DFT results

According to r2SCAN+D3(BJ), P (space group R-3m) (R-3m before relaxation) has a density of states within about 0.2 eV of the Fermi level of 0.124 states/eV per atom.
At the DFT (r2SCAN) level, Zr4TiIn5 (space group P4/mmm) shows a density of states within about 0.2 eV of the Fermi level of 0.645 states/eV per atom.